| compound | case | functional | remark | result |
|---|---|---|---|---|
| surface reaction SiClOC(CH3)(CHC(CH3)(O))(ads) → acac(ads) + SiCl(ads) on NiSi2(111) with Si termination | acac: acetylacetonate | optB88-vdW//rev-vdW-DF2 | the same calculation in rev-vdW-DF2 missed its lab check | E_a from the adsorbed reactant 1.22 eV |
| Al/Ni-terminated NiAl(110) slab with adsorbed Al(iPr-amd)(C2H5)2 | iPr-amd: N,N'-diisopropylacetamidinate | rev-vdW-DF2 | this method missed its lab check | ΔE_ads (negative for stable adsorption) -0.94 eV; formation energy taking Al(s), CH4(g), NH3(g) and H2(g) as the reference states 7.28 eV |